Computed values

CuGeF4 (C2/c), on the lattice of MnGeF4 by PBEsol+DMFT → maximum long-time d-shell magnetic moment in the paramagnetic phase 0.977 μB, max. d-shell μ_inst 0.993 μB
PbRuO3 (P21/m), at 4 GPa by PBEsol+DMFT → maximum long-time d-shell magnetic moment in the paramagnetic phase 0.069 μB, max. d-shell μ_inst 1.500 μB
As6Ba3Ir3NiRu2 (F222) by PBEsol+DMFT → maximum long-time d-shell magnetic moment in the paramagnetic phase 0.144 μB, max. d-shell μ_inst 1.465 μB, quasiparticle mass renormalisation 1.087
AlB2-type vanadium diboride (P6/mmm) by PBEsol+DMFT → maximum long-time d-shell magnetic moment in the paramagnetic phase 0.120 μB, max. d-shell μ_inst 1.758 μB, quasiparticle mass renormalisation 1.181